{"formula": "the reaction SiHSiH* → 2 SiH* on Ru(10-11)", "xc": "rev-vdW-DF2", "dTS(Si–Si) of the breaking bond [Å]": 3.05, "rigid-slab imaginary frequency at the first-order saddle point, given as a positive number [cm-1]": 129, "net Bader charge of the adsorbate at the transition state [e]": 0.84, "E_ZPE(TS) − E_ZPE(IS) [eV]": -0.02}